SrCaTi2O6 (space group Cmcm) by r2SCAN meta-GGA -> energy above the ground-state hull 15 meV atom⁻¹, cohesive energy per atom 6.46 eV atom⁻¹, mass density 4.59 g/cm3
Ta3NbMn2 (space group P4/mmm) by r2SCAN meta-GGA -> CIE L* 80, a* coordinate in CIELAB color space 0.00, color parameter b* 1, CIELAB chroma 1
ferrosoferric oxide (Fe3O4) (space group Imma) by r2SCAN+U -> 3d-projected electron count per Fe site in the occupied bands 5.9, occupied Fe 3d band centre relative to the VBM -5.89 eV, 2p-projected electron count per O site in the occupied bands 5.2, occupied O 2p band centre relative to the VBM -4.65 eV
Sr2Ir3InSn4 (space group P-4m2), 193Ir Mössbauer spectrum by r2SCAN meta-GGA -> average isomer shift relative to Ir metal -0.17 mm/s